Computed values

FeMnMg14O16 in Pmmm
functional: r2SCAN+U
electron mass (along a): 0.36 m_e
electron mass (along c): 0.37 m_e
electron mass (along b): 0.37 m_e

IrEu4 in I4_1/amd
functional: r2SCAN
remark: metallic, and in good metals electrons carry most of the heat
electronic thermal conductivity by Wiedemann Franz at 300 K (PBEsol): 9.6 W/(m K)
bulk over shear modulus: 1.79
longitudinal sound speed: 2.43 km/s
transverse sound speed: 1.38 km/s
mean sound speed: 1.53 km/s
Debye temperature: 140 K
minimum lattice thermal conductivity: 0.27 W/(m K)

Cs3TlS2O8 in P-3m1
functional: r2SCAN shifted to the HSE06 gap+SOC
refractive index at long wavelengths: 1.66
electronic permittivity: 2.76
refractive index at 589 nm: 1.68
birefringence at long wavelengths: 0.007
birefringence at 589 nm: 0.008
Abbe number: 50

CrW8 in I4/mmm
functional: r2SCAN
colour CIELAB (L*): 80
colour CIELAB (a*): 1
colour CIELAB (b*): 2
colour CIELAB (C*): 2

Sb2CNH3F14 in P2_1/m
functional: r2SCAN+rVV10
hole mass (along a): 21 m_e
hole mass (along b): 31 m_e

Pd8GaTe2 in C2/m
functional: r2SCAN
unscreened plasma energy of free electrons: 3.67 eV
least unscreened plasma energy over polarisations: 3.19 eV
plasmonic quality −ε1/ε2 at 633 nm: 0.15
sunlight absorbed by an opaque piece: 41 %
daylight through a 10 nm film: 28 %
width of hyperbolic range: 0.00 eV

Au4TiSc in P4/mmm
functional: r2SCAN
electrons per atom (filled shells, Sc 3d): 1.9
band centre from the Fermi level (filled shells, Sc 3d): -2.77 eV
electrons per atom (filled shells, Ti 3d): 2.9
band centre from the Fermi level (filled shells, Ti 3d): -1.97 eV
electrons per atom (filled shells, Au 5d): 9.6
band centre from the Fermi level (filled shells, Au 5d): -5.04 eV

ZrBi3K3S8 in R-3m
functional: r2SCAN+rVV10
field gradient Vzz (K): -1.75 ×10²¹ V/m²
field gradient's asymmetry (K): 0.07
quadrupole coupling size (K): 2.55 MHz
highest NQR line (K): 1.28 MHz
field gradient Vzz (Bi): -4.29 ×10²¹ V/m²
field gradient's asymmetry (Bi): 0.54

LaPu2O6 in Cm
functional: r2SCAN+U
mean Bader charge (La): 2.17 e
mean Bader charge (Pu): 2.57 e
mean Bader charge (O): -1.22 e

Pb3P4O13 in P-1
functional: r2SCAN shifted to the HSE06 gap+SOC
refractive index at 589 nm (nearly perpendicular to the ac plane): 1.88
refractive index at 589 nm (at 19° from a): 1.89
refractive index at 589 nm (at 34° from c): 1.90

Y11Si10 in I4/mmm
functional: r2SCAN
mean Bader basin volume (Y): 16.6 Å³
mean Bader basin volume (Si): 29.3 Å³

CuHf2N in Cmcm
functional: r2SCAN
volume: 14.4 Å³/atom

Fe2Ba2Ge2N in C2/m
functional: r2SCAN
largest spin moment within a sphere: 2.41 μB

AuCuAg2F6 in P-1
functional: r2SCAN
elastic constant (C11): 95.2 GPa
elastic constant (C12): 48.1 GPa
elastic constant (C13): 71.4 GPa
elastic constant (C22): 58.9 GPa
elastic constant (C23): 40.8 GPa
elastic constant (C33): 81.6 GPa

PuTlKCl6 in Cc
functional: r2SCAN+U
electrons per atom (filled shells, K 3p): 6.0
band centre from the valence band top (filled shells, K 3p): -11.77 eV
electrons per atom (filled shells, Tl 6s): 2.0
band centre from the valence band top (filled shells, Tl 6s): -2.62 eV
electrons per atom (filled shells, Tl 6p): 0.6
electrons per atom (filled shells, Pu 6d): 2.2

La2MnAlO6 in P4/mmm
functional: r2SCAN+U
largest spin moment within a sphere: 3.38 μB

wurtzite-stannite SnHgAg2S4
functional: r2SCAN+rVV10 shifted to the HSE06 gap
refractive index at 589 nm (along a): 2.63
refractive index at 589 nm (along b): 2.80
refractive index at 589 nm (along c): 2.79

CoK3H6 in Pnma
functional: r2SCAN
energy above hull: 0.0 meV/atom
cohesive energy: 2.43 eV/atom
density: 2.02 g/cm³

PtTl2Br4Cl2 in C2/m
functional: r2SCAN+rVV10 shifted to the HSE06 gap
refractive index at 589 nm (nearly perpendicular to the bc plane): 2.37
refractive index at 589 nm (at 5° from c): 2.54
refractive index at 589 nm (along b): 2.54

Rh2MnHf in P4/mmm
functional: r2SCAN
bulk modulus: 189 GPa

KCm2NbO6 in C2/m
functional: HSE06
calculated least direct gap: 4.21 eV
calculated band gap with spin-orbit coupling: 3.92 eV

Zn3Mg2Ge in R-3m
functional: r2SCAN
absorption of a small sphere in water (400 to 700 nm): 8.8 μm²/μm³
absorption of a small sphere in water (700 to 1350 nm): 2.5 μm²/μm³

CrMgB4 in P6/mmm
functional: r2SCAN
states at the Fermi level per eV per atom of its element (Cr 3d): 0.87
states at the Fermi level per eV per atom of its element (B 2p): 0.17

VO5P in P2_1/c
functional: r2SCAN shifted to the HSE06 gap
refractive index at 589 nm (nearly perpendicular to the bc plane): 2.11
refractive index at 589 nm (at 6° from c): 2.16
refractive index at 589 nm (along b): 2.17

RbLiTiTe3 in P21/m
functional: r2SCAN+rVV10
energy above hull: 41 meV/atom
cohesive energy: 3.51 eV/atom
density: 4.77 g/cm³
formation energy with spin-orbit coupling: -1.021 eV/atom

MgPtSe2 in Immm
functional: r2SCAN+rVV10
shear modulus: 24.6 GPa
Young's modulus: 60.0 GPa
Poisson ratio: 0.22
density: 6.94 g/cm³
hydrostatic bulk modulus: 27.0 GPa
universal anisotropy index: 3.1

Zn3CoMg2 in R-3m
functional: r2SCAN
volume: 15.1 Å³/atom

Ca3AsBr2Cl in P4/mmm
functional: r2SCAN+rVV10 shifted to the HSE06 gap
refractive index at long wavelengths: 2.10
electronic permittivity: 4.43
refractive index at 589 nm: 2.27
birefringence at long wavelengths: 0.030
birefringence at 589 nm: 0.049
onset of direct absorption at 1 per μm: 2.53 eV

CuPrSe2 in P2_1/c
functional: r2SCAN
electron density of states mass: 0.40 m_e
effective density of conduction states at 300 K: 6.4e+18 per cm³
distance to the next conduction band: 0.91 eV
hole mass: 0.58 m_e
hole density of states mass: 0.78 m_e
effective density of valence states at 300 K: 1.7e+19 per cm³

ZnAgPO4 in P2_1
functional: r2SCAN
hole mass (along b): 6.7 m_e
hole mass (at 23° from [10−1]): 14 m_e

RuY2 in I4/mcm
functional: r2SCAN
electrons per atom (filled shells, Y 4d): 1.9
band centre from the Fermi level (filled shells, Y 4d): -1.79 eV
electrons per atom (filled shells, Ru 4d): 7.6
band centre from the Fermi level (filled shells, Ru 4d): -1.85 eV

In5IrY3 in P-62m
functional: r2SCAN
reflectance (450 nm): 52 %
reflectance (550 nm): 48 %
reflectance (633 nm): 51 %
reflectance (650 nm): 51 %